According to r²SCAN, N at a vacancy trap on the C sublattice of AlCV<sub>2</sub> (space group P6<sub>3</sub>/mmc) (N next to 6 V) (remark: not checked against measurements) has a ZPE-uncorrected E<sub>bind</sub>(N_i–vacancy) with attraction taken as positive of 3.12 eV and a ZPE-corrected binding energy of interstitial nitrogen to the vacancy (positive for attraction) of 3.12 eV. At the RPBE level, a singly coordinated O with a dangling bond, bonded to one Si, near the SiO<sub>2</sub>/Si(001) interface, interface model 3 (5.3 Å into the amorphous SiO2 from interface 1, total charge 0, reaction: O-H + H′2 → O-H′ + HH′) (remark: one path at one site in one model; the same calculation in HSE06 missed its lab check) shows a forward reaction barrier of 2.61 eV. According to HSE06 ΔSCF on HSE06+D3(BJ) geometries, an O atom (bonded to 3 Hf at 2.00 to 2.20 Å; 1.1 Å from the defect's centre; 3.4 Å into the amorphous HfO2 from the interface) at an O vacancy (charge +2; 4.2 Å into the amorphous HfO2 from the interface) in a stack of amorphous HfO2 on monolayer WSe2 (remark: atoms' shifts narrowly missed their lab check; one small model of the interface; atoms move off their sites) has a ΔE<sub>B</sub>(O 1s) relative to the same atom in the defect-free system of 1.53 eV. According to DLPNO-CCSD(T)/CBS//B3LYP-D4 plus ωB97M-V/SMD solvation, the attack of two HF molecules in water that cleaves the Si–O bond of Si(OH)<sub>2</sub>F-OSiH<sub>3</sub> (a molecular model of SiO<sub>2</sub>) (3 further explicit waters, etchant at 1 mol/L, its parts already together, a second alternative to the lowest path found, associative path) (remark: this method missed its lab check) has an overall free-energy barrier ΔG‡ (25 °C, largest climb from the reactants or any earlier minimum) of 59.3 kJ mol⁻¹. At the r²SCAN level, an O atom (bonded to 4 Zn; 3.15 Å from the defect) at an O vacancy (charge +2; the missing O was bonded to 1 Ga and 2 Zn; nearest metals Zn at 2.2 Å, Zn at 2.3 Å, Ga at 2.7 Å, Ga at 3.1 Å and Zn at 3.3 Å) in amorphous oxide of Ga and Zn in the atomic ratio 1:5 (remark: not checked against measurements; a learned potential made the glass; includes a lasting rearrangement of the glass; without the cell's charged background, about 0.2 eV higher per unit of positive charge; with the core hole its sign may differ) shows an O 1s binding energy shift in the initial-state approximation, relative to the O mean in the pristine film of 0.20 eV and an initial-state O 1s core-level shift (CLS) from the same atom's binding energy in the pristine structure of 0.32 eV. At the rev-vdW-DF2 level, the band of the N-H stretch of hydrogen-bonded NH bonded to C and Si (one mode per cell) at the reacting site before the step O-SiH2(NHtBu)* + H2O → O-SiH2(OH)* + tBuNH2 (earlier: SiH2(NHtBu)2 binds at O-H and loses NHtBu as tBuNH2) on amorphous InGaZnO4 with 6.9 OH per nm² (1.2 nm² cell) (remark: one small patch, and a learned potential made the glass) shows an average length of the bonds undergoing the stretching vibration of 1.035 Å. At the HSE06-D3(BJ)//r2SCAN+rVV10 with a ωB97M-V cluster correction level, the etch step (*Si)2(*SiF)SiF + F(g) → (*Si)(*SiF)SiF2 + *Si• (F• breaking the Si-Si back bond; biaxially strained by -2%) on Si(100)-(2×1) slab fully F-capped at the dimers, one F per dimer atom (1.14 nm² cell) (remark: not checked against measurements; its electronic state is in doubt) shows a ΔE from the separated reactants to the product of -3.44 eV. At the r²SCAN level, a Ga atom (bonded to 5 O at 1.87 to 2.08 Å) in non-crystalline In–Ga–Zn oxide with [In]:[Ga]:[Zn] = 3:1:1 (defect-free, quenched sample 8) (remark: such values missed their lab check; a learned potential made the glass) shows a nuclear quadrupole coupling constant C_Q of ⁷¹Ga of 11.2 MHz and an electric-field-gradient (EFG) asymmetry η of 0.41. According to transition-state theory with Eckart tunneling on ωB97M-V//ωB97X-D3(BJ), the gas-phase oxidative addition Mo(EtCp)2 + CH3OH → MoH(CH3O)(EtCp)2 (remark: this method missed its lab check on rates; needs a change of spin, so may be far slower; another path, which needs no crossing of spins, may set the rate; may be far slower at low pressure) has a log10 of the singlet-channel high-pressure limiting rate coefficient in cm³ molecule⁻¹ s⁻¹ at 100 °C of -23.7, a log10 of the singlet-channel high-pressure limiting rate coefficient in cm³ molecule⁻¹ s⁻¹ at 200 °C of -22.1, a log10 of the singlet-channel high-pressure limiting rate coefficient in cm³ molecule⁻¹ s⁻¹ at 300 °C of -21.0 and a log10 of the singlet-channel high-pressure limiting rate coefficient in cm³ molecule⁻¹ s⁻¹ at 400 °C of -20.2. According to G0W0@ωB97X-D3(BJ)//ωB97X-D3(BJ), gaseous GeH2Br (name: bromogermyl radical) (remark: not checked against measurements) has an IE of occupied level 7, numbered from the top with degenerate levels merged of 13.0 eV, an IE of occupied level 8, numbered from the top with degenerate levels merged of 13.4 eV, an IE of occupied level 9, numbered from the top with degenerate levels merged of 17.8 eV, an IE of occupied level 10, numbered from the top with degenerate levels merged of 18.5 eV and an IE of occupied level 11, numbered from the top with degenerate levels merged of 24.2 eV. At the DFT-LDA level, wurtzite Al0.75Sc0.25N with Zn on 2.08% of the cation sites and Zr on 2.08% of the cation sites (stress-free, one quasi-random Al34Sc12ZrZnN48 cell, uniform polarization reversal through the layered hexagonal structure) (remark: not checked against measurements) shows a ferroelectric switching barrier of 75.8 meV per formula unit, a total energy change on polarization reversal with the dopant configuration frozen of 6.0 meV per formula unit and a P<sub>s</sub> along c (ΔP/2) of 114.9 μC cm⁻². At the DLPNO-CCSD(T)/CBS//B3LYP-D4 plus ωB97M-V/SMD solvation with no outer waters and a literature proton hydration energy level, the formation of neutral [Sn(C<sub>2</sub>H<sub>3</sub>O<sub>2</sub>)(OH)(H<sub>2</sub>O)] plus H<sub>2</sub>O and H⁺ from the [Sn(C<sub>2</sub>H<sub>4</sub>O<sub>2</sub>)(OH)(H<sub>2</sub>O)<sub>2</sub>]⁺ cation in water (ligand, in any protonation state: acetate) (remark: the same calculation in ωB97M-V/SMD missed its lab check; the method's mean absolute error on like measurements is 4.4 log units) shows an acidity constant pK_a at 25 °C of -0.6. At the rev-vdW-DF2 level, the reaction Pt(CH3)3(Cp)* + O* → Pt(CH2)(CH3)2(Cp)* + OH* on Pt(111) (remark: this method missed its lab check) shows an E<sub>TS</sub> − E<sub>IS</sub>, with the reactants adsorbed separately as the initial state of 1.30 eV. According to B3LYP-D4/C-PCM, the third intermediate in the aqueous cleavage of the Ge-O bond of Ge(OH)3-OSiH3 (a cluster model of SiGe's oxide) by water (6 further explicit waters, in pure water, associative path; at this point: adduct) has an interatomic distance r(Ge-O) for the bond to the departing group of 2.067 Å. At the RPBE//rev-vdW-DF2 level, the splitting of surface-bound SiH<sub>2</sub>OCH(CH<sub>3</sub>)<sub>2</sub> into surface-bound SiHOCH(CH<sub>3</sub>)<sub>2</sub> and one hydrogen adatom on the silicon/titanium-terminated (131) face of C54 TiSi<sub>2</sub> (a-axis shortest, c-axis longest) shows a forward activation barrier from the adsorbed reactant of 0.75 eV. At the HSE level, Ti on Al's site next to Y on Al's site in wurtzite AlN (space group P63mc) (charge -1, spin 1, about Cs symmetry, nucleus: Al with 4 N at 1.83 to 1.91 Å, 3.17 Å from the atom with the most spin, mean of 2 alike) (remark: the isotropic part lacks core polarization) shows an aluminum-27 A-tensor principal value closest to zero of 4.32 MHz, an intermediate-magnitude principal value of the ²⁷Al hyperfine tensor of 5.07 MHz and a largest-magnitude principal value of the ²⁷Al hyperfine tensor of 6.50 MHz. At the r2SCAN on HSE06 geometries level, Al on Hf's site next to Ta on Hf's site in monoclinic HfO2 (space group P21/c) (charge -1, spin 1/2, about C1 symmetry, nucleus: Hf with 7 O at 2.04 to 2.27 Å, 3.45 Å from the atom with the most spin) shows an integrated spin magnetization in the atom's Voronoi volume of 0.009 electrons. At the ωB97M-V//ωB97X-D3(BJ) level, the product complex of the gas-phase ligand exchange Ni(Me-amd)2 + SiH2Cl2 → Ni(Me-amd)Cl + SiH2ClN(C(CH3)(NCH3))(CH3) (singlet; Me-amd: N,N'-dimethylacetamidinate) (remark: not checked against measurements; spin-contaminated) shows a H − H(separated reactants) at 298 K of -100.2 kJ mol⁻¹. At the rev-vdW-DF2 level, H<sub>2</sub> adsorbed on the Si-terminated Mo<sub>3</sub>Si(110) surface precovered with 8.9 Si atoms/nm² (1.35 nm² cell) shows a r(H–H) within the adsorbate of 0.75 Å. According to transition-state theory on RPBE//r2SCAN+rVV10, the reaction O-AlEt2* + H2O2 → O-AlEt(OOH)* + C2H6 (co-reactant's ligand exchange; following O-H* + AlEt3 → O-AlEt2* + C2H6; the grafted Al is bonded to one O and one OH of the surface) on low-cristobalite SiO<sub>2</sub>(101) carrying 4.9 single (Q³) SiOH groups per 100 Å² (1.63 nm² cell) (remark: r2SCAN+rVV10 missed its lab check on barriers) has a decadic logarithm of the unimolecular rate constant (s⁻¹) for reaction of the adsorbed complex at 300 °C of 6.5 and a decadic logarithm of the unimolecular rate constant (s⁻¹) for reaction of the adsorbed complex at 400 °C of 7.4. According to rev-vdW-DF2 with HSE06 band edges, a substitutional Ge impurity at the In site (Ge<sub>In</sub>) in AlInP<sub>2</sub> (space group P-4m2) (with the pure elements as reservoirs) (remark: not checked against measurements) has an E<sub>form</sub> (E<sub>F</sub> at midgap) of 0.64 eV and a defect charge state q (E<sub>F</sub> at midgap) of 1 e. According to RPBE//rev-vdW-DF2, AlH<sub>2</sub>F* → AlH<sub>2</sub>* + F* on the Al-terminated NiAl(100) surface (remark: this method puts whole depositions too far uphill) has a reaction energy for separately adsorbed reactants and products of -0.14 eV. At the HSE06 on r2SCAN geometries level, a Ga atom (bonded to 4 O at 1.82 to 1.95 Å) in amorphous In-Ga oxide (In:Ga = 2:1) (defect-free, quenched sample 5) (remark: such values missed their lab check; a learned potential made the glass) shows a nuclear quadrupole coupling constant C_Q of ⁷¹Ga of 23.7 MHz. According to DD-PBE0 on HSE06 geometries, a substitutional Tc impurity at the Zr site (Tc<sub>Zr</sub>) in m-O<sub>2</sub>Zr (charge -3, spin 1, about C1 symmetry, nucleus: Zr with 7 O at 2.05 to 2.29 Å, 3.19 Å from the atom with the most spin) (remark: not checked against measurements; this charge is never the stable one; the ground state is unsure) has a C<sub>Q</sub>(⁹¹Zr) of -26.4 MHz. At the rev-vdW-DF2 on r2SCAN+rVV10 geometries level, one triplet O2 molecule in amorphous Y2Si2O7 (at one cell's lowest site, centred 2.59 Å from the nearest atom of the undisturbed glass, closest contact O to O 2.69 Å) (remark: not checked against measurements; a learned potential made the glass; the search can miss sites where the gas takes an electron or reacts) shows a solution energy (relative to the free gas, negative if bound) of 0.16 eV. At the GGA-PBEsol level, Cu atom migration along the coincidence-matched Rh(111)/TiN(111) heterointerface with Ti-terminated TiN (matched at 16:13 surface cells, rotated by 13.9°, TiN strained by -0.4% and -0.4%) (remark: the same calculation in r2SCAN missed its lab check; an idealized interface) shows an energy of substitutional Cu above the most favourable Cu configuration there of 0.00 eV. At the r²SCAN level, the recoil ejection of Si(OH) from the surface of Si0.5Ge0.5(100), with OH on each dimer's Si and H on its Ge, on alternate sides of the row (kick along the outward normal to the group Si(OH) as a whole, which has 2 Si-Ge and 1 Si-Si bonds to the surface and whose Si lies 2.13 Å below the highest atom, 1.22 nm² cell at 0 K) (remark: Bader's method divides the host's own bonds unreliably) shows a Bader charge on the kicked Si atom before the kick of 1.05 e, a mean Bader charge on the bonded Ge neighbors before the kick of 0.04 e and a mean Bader charge on the bonded Si neighbors before the kick of 0.04 e. According to rev-vdW-DF2, an ordered monolayer of the phosphonic acid C11H23O3P (R-PO(OH)2 → RPO3H* + ½ H2, R = undec-10-enyl) on bare Cu(100) (remark: this kind of calculation missed its lab check; at one density or more, a proton has passed between the heads, so the equation gives their average form) has a surface coverage that minimizes the energy per molecule (out of 3.94, 4.51 and 5.26) of 4.51 molecules/nm². According to r²SCAN, Al on Si's site near the interface of SiO2 on the polar faces of 4H-SiC (1.3 Å into the amorphous SiO2 from interface 2, the C face, (000-1), of 4H-SiC against SiO2, at a site bonded to 1 C + 3 O) (remark: one site in one model; one charge is only metastable; the same calculation in HSE06 missed its lab check) has an E<sub>t</sub> − E<sub>v</sub> (+1/0), 4H-SiC of -0.46 eV. At the HISS level, a substitutional Fe impurity at the Ga site neighboring a substitutional Zn impurity at the Ga site (Fe<sub>Ga</sub>–Zn<sub>Ga</sub>) in GaN (net spin 4 μB at charge 0 and 5 μB at charge -1, in a metastable form at charge 0) (remark: such values missed their lab check) shows a classical (Franck-Condon) emission energy for radiative electron capture at charge 0 of 2.57 eV, a vertical electron photoionization energy of the defect in charge state -1 of 3.76 eV, a vertical PL energy, valence band hole captured by the defect at q = -1 of 0.30 eV and an E<sub>opt</sub> (vertical), hole photoionization to the valence band from charge 0 of 1.49 eV. According to ωB97M-V//ωB97X-D3(BJ), the gas-phase abstraction Ir(acac)3 + H → Ir(CH3C(O)CHC(CH2)O)(acac)2 + H2 (acac: acetylacetonate) (remark: this method missed its lab check on transition metals' reaction enthalpies) has a molar reaction enthalpy Δ<sub>r</sub>H at T = 298 K of -35.5 kJ mol⁻¹, a Δ<sub>r</sub>G(100 °C, 1 bar) of -45.8 kJ mol⁻¹, a Δ<sub>r</sub>G(200 °C, 1 bar) of -49.2 kJ mol⁻¹, a Δ<sub>r</sub>G(300 °C, 1 bar) of -52.8 kJ mol⁻¹ and a Δ<sub>r</sub>G(400 °C, 1 bar) of -56.5 kJ mol⁻¹. According to r²SCAN, Be on Ga's site next to a vacancy of As in CuAu-I ordered InGaAs2 (space group P-4m2) (In and Ga in alternate (001) planes (the real alloy is mostly random), charge +2) (remark: such values missed their lab check, which had only other elements; one k-point can split like atoms by about 0.3 eV) has a mean initial-state In 3d binding energy shift of 2 atoms at 3.9 Å from the defect centre, relative to the pristine crystal of 1.06 eV, an initial-state ΔBE(Ga 2p) vs. defect-free crystal (single atom at r = 4.0 Å from defect center) of 0.88 eV, a mean initial-state Ga 2p binding energy shift of 2 atoms at 4.2 Å from the defect centre, relative to the pristine crystal of 0.39 eV, a mean initial-state In 3d binding energy shift of 2 atoms at 4.9 Å from the defect centre, relative to the pristine crystal of 0.26 eV and an initial-state ΔBE(Ga 2p) vs. defect-free crystal (single atom at r = 5.0 Å from defect center) of 0.18 eV.